Computed values

PBE predicts that LiLaRu$_{2}$O$_{6}$ (P4/mmm) (at 20 GPa) (remark: doubtful) has a net moment of 0.07 μB/atom.
PBEsol predicts that Zr4MoN5 (R-3m) (remark: doubtful) has a density of states within about 0.2 eV of the Fermi level of 0.457 states/eV per atom.
PBE predicts that Hf$_{5}$SiN$_{8}$ (I$\bar{4}$) has a calculated smallest direct gap of 1.905 eV.
PBE gives HFeSe2 (Pnnm) (+4.5% biaxial strain in the (100) plane) a density of states within about 0.2 eV of the Fermi level of 0.350 states/eV per atom, a spin polarisation near the Fermi level of 26.15 % and a largest spin moment on one atom of 0.837 μB.
PET-OMat-S (machine-learned potential) predicts that Fe$_{2}$Co$_{3}$Ni$_{3}$ (P$\bar{4}$m2) has an elastic constant C44 of 138.0 GPa.
PBE predicts that Ba$_{2}$ZrTaO$_{6}$ (P4/mmm) has a volume of 14.6 Å³/atom.
PBE predicts that rhombohedral BiFeO$_{3}$ (R3c) (remark: doubtful) has a mean electron mass of 8.86 m_e.
PBE gives Hf$_{4}$CN (P2/c) (on the lattice of Ti4CN) a density of states within about 0.4 eV of the Fermi level of 0.434 states/eV per atom.
PBE0+D3(BJ)-ATM predicts that Mg3HgSTe3 (Pmm2) (-0.5% uniaxial strain along [100]) has a calculated smallest direct gap of 2.616 eV.
PBE0@PBE predicts that SnHfSiO$_{6}$ (P2) (on the lattice of SnGeSiO6) has a calculated smallest direct gap of 5.753 eV.
PBE+D3(BJ) predicts that Mg2SnHgO4 (R3m) has an energy of formation of -1.74 eV/atom.
As measured, unstrained BN (hexagonal, P63/mmc) has a band gap of 6.4 eV (approximate). HSE06@PBE predicts that h-BN (+3% biaxial strain in the (0001) plane) has a calculated band gap of 4.58 eV.
PBEsol gives SrPbSiGeO$_{6}$ (Pmmm) (-1.5% biaxial strain in the (001) plane) an energy relative to the unstrained cell of 7.154 meV/atom and a mean in-plane stress, positive in tension of -7.285 GPa.
HSE06 predicts that an ultrathin sheet of GeBi$_{2}$S$_{2}$Te$_{2}$ (+1.6% uniaxial strain in its plane, at right angles to a shortest lattice vector) has a calculated smallest direct gap of 1.553 eV.
rVV10 predicts that SnWS$_{4}$ (P$\bar{6}$m2) has an energy of formation of -0.45 eV/atom.
Tersoff (force field) predicts that GeSi$_{9}$ (I$\bar{4}$) (-0.8% biaxial strain in the (001) plane) has an energy relative to the unstrained cell of 1.152 meV/atom and a mean in-plane stress, positive in tension of -1.145 GPa.
PBE gives NiAuZn$_{2}$Ge$_{2}$ (R3m) a volume of 17.4 Å³/atom.
TPSS gives K$_{2}$BaMgP$_{2}$O$_{8}$ (P$\bar{3}$m1) (-1.5% biaxial strain in the (0001) plane, other dimensions held) a calculated smallest direct gap of 6.048 eV.
PW91 predicts that AuAgSn$_{2}$ (P3m1) (remark: doubtful: it includes the strain energy of another functional's geometry) has an energy of formation of -0.10 eV/atom.
PBE gives HfTaSe$_{4}$ (P2/m) a calculated band gap of 0.00 eV.
LAK gives Ag$_{2}$In (Cm) a calculated band gap of 0.00 eV.
revPBE gives Ta$_{3}$V$_{3}$GaGe (R3) (remark: doubtful: it includes the strain energy of another functional's geometry) an energy of formation of -0.12 eV/atom.
PBE+D3(BJ) gives VSn2S2Se4 (Cm) (+0.75% biaxial strain in the (001) plane) a longest distance from V to its first shell of neighbours of 2.588 Å and a strain normal to the (001) plane of -0.901 %.
HSE06@PBE predicts that BiIn3O6 (R3) has a calculated smallest direct gap of 3.394 eV.
PBEsol predicts that Y$_{2}$TiCoO$_{6}$ (Fm$\bar{3}$m) has a density of 5.913 g/cm³, a mean distance to the nearest neighbour of 2.031 Å, a lattice constant a of 7.533 Å and a mean distance from the Y site to its 12 nearest neighbours of 2.663 Å.
GLLB-SC predicts that In$_{2}$AlGaO$_{6}$ (R3) (+1.5% shear strain between [1-100] and [0001]) has a mean electron mass of 0.29 m_e.
rev-vdW-DF2 predicts that Pb$_{2}$ZnO$_{3}$ (P4mm) has a hole mass (harmonic mean over directions) of 0.805 m_e.
PBEsol gives SrLa$_{2}$TiO$_{6}$ (R32) (remark: doubtful) a hole mass (harmonic mean over directions) of 3.755 m_e.
LDA gives Ga3AlAs3Sb (Pmm2) (remark: without LO-TO splitting) a top optical phonon of 367 cm-1.
PBEsol predicts that In$_{2}$GaP$_{2}$As (P3m1) has an energy of formation of -0.24 eV/atom.
PBE gives Rb$_{2}$Mg$_{2}$SbBi (P4mm) (remark: doubtful) a static permittivity of 14.6.
rev-vdW-DF2 predicts that YGe$_{2}$SbTe$_{5}$ (P3m1) (+1.6% uniaxial strain along [0001]) has a lattice constant a of 4.259 Å, a lattice constant c of 17.48 Å, a density of 6.009 g/cm³, a mean distance to the nearest neighbour of 2.983 Å, a shortest distance from Te to its first shell of neighbours of 2.931 Å and a longest distance from Te to its first shell of neighbours of 3.277 Å.